rVV10 gives SnTiSe₂Te₂ (space group P2/m) an E_f of -0.49 eV atom⁻¹.

DFT-PBEsol gives BaAu₂Sn₂ (space group I4/mmm) a bulk modulus B0 of 68 GPa.

r2SCAN0+SOC gives HfPbSi₂O₈ (space group I4̄m2) a calculated energy gap of 4.45 eV.

hybrid DFT (HSE06) predicts that GaAl₃As₂Sb₂ (space group P4̄m2) has a calculated energy gap of 1.52 eV.